Cu2GaAlTe4 (space group I-4), temperature: 900, bands: hse06, carriers: electrons, doping: 19 by r2SCAN's bands fitted to HSE06's (with spin-orbit coupling) -> bandgap of the input band structure (HSE06 with SOC) 1.37 eV
tetragonal HgMg2Se5Zn2 (space group I-4m2) by r2SCAN's bands fitted to HSE06's (with spin-orbit coupling) -> bandgap of the input band structure (HSE06 with SOC) 1.81 eV
orthorhombic Nb2Pd3Se8 (space group Pbam) by r2SCAN's bands fitted to HSE06's (with spin-orbit coupling) -> bandgap of the input band structure (HSE06 with SOC) 1.00 eV
rhombohedral Bi2S2Se (space group R-3m) by r2SCAN's bands fitted to HSE06's (with spin-orbit coupling) -> bandgap of the input band structure (HSE06 with SOC) 0.62 eV